DFT results

Compound & Case & Functional & Remark & Arrhenius activation energy at 250 °C, relative to the adsorbed state [eV] & log k (base 10, k in s⁻¹) for the surface reaction from the adsorbed state at 250 °C & log10 of the reverse rate constant in s⁻¹ at 250 °C & log10 of the probability of reaction per gas-surface collision at 250 °C \\
\hline
a-SiO$_2$ slab with 4.1 surface OH per nm² & reaction O-H* + Mo(PhEt)2 → O-Mo(PhEt)(PhEt·H)* (Mo(PhEt)2 = bis(ethylbenzene)molybdenum) at a full inhibitor layer of (dimethylamino)trimethylsilane (bound by SiMe3(NMe2) + H* → SiC3H9* + C2H7N; 2.8 per nm²), less one molecule per cell,, 1.45 nm² periodic slab, gas held at 10 Pa & transition-state theory on ωB97M-V//r²SCAN+rVV10 & not checked against measurements; a spectator ligand has slipped on or left its metal; from a constrained structure, not a true saddle; one patch of a glass that a learned potential made; the slab has a lower form; with estimated vibrations & 2.64 & -12.7 & -3.5 & -22.7 \\